Formula & Symmetry & System & Functional & Ionisation energy [eV] \\
\hline
lithium oxide (Li$_{2}$O) & Fm-3m & (111)-oriented surface, outermost layer Li, subsurface O, from the bulk band edges & DFT-HSE06 & 4.8 \\